Calculated properties

Crystal & Symmetry & Case & Functional & Result \\
\hline
cubic Laves phase YCo2 & Fd-3m & - & PBEsol+DMFT & maximum PM-phase persistent d-shell moment 0.338 Bohr magnetons; maximum instantaneous local moment of a d shell 1.484 Bohr magnetons; quasiparticle mass enhancement factor m*/m_b 1.615 \\
SrMnAgP & P4/nmm & - & PBEsol+DMFT & maximum PM-phase persistent d-shell moment 2.287 Bohr magnetons; maximum instantaneous local moment of a d shell 2.824 Bohr magnetons \\
HfMo2CrN4 & P3m1 & - & PBEsol+DMFT & maximum PM-phase persistent d-shell moment 2.376 Bohr magnetons; maximum instantaneous local moment of a d shell 2.739 Bohr magnetons \\
Ni6AlS2 & I4mm & - & PBEsol+DMFT & maximum PM-phase persistent d-shell moment 0.288 Bohr magnetons; maximum instantaneous local moment of a d shell 1.034 Bohr magnetons; quasiparticle mass enhancement factor m*/m_b 1.628 \\
BiNiO3 & R3m & on the lattice of BiFeO3 & PBEsol+DMFT & maximum PM-phase persistent d-shell moment 0.742 Bohr magnetons; maximum instantaneous local moment of a d shell 1.450 Bohr magnetons; quasiparticle mass enhancement factor m*/m_b 3.101 \\
V2Sn3S6Se4 & P3m1 & +2% uniaxial strain along [11-20] & PBEsol+DMFT & maximum PM-phase persistent d-shell moment 1.055 Bohr magnetons; maximum instantaneous local moment of a d shell 1.976 Bohr magnetons; quasiparticle mass enhancement factor m*/m_b 2.096 \\
RuWMoO8 & Cm & - & PBEsol+DMFT & maximum PM-phase persistent d-shell moment 0.332 Bohr magnetons; maximum instantaneous local moment of a d shell 1.580 Bohr magnetons; quasiparticle mass enhancement factor m*/m_b 1.248 \\
Co6AgRu2Al6 & Fmmm & - & PBEsol+DMFT & maximum PM-phase persistent d-shell moment 0.719 Bohr magnetons; maximum instantaneous local moment of a d shell 1.515 Bohr magnetons; quasiparticle mass enhancement factor m*/m_b 2.447 \\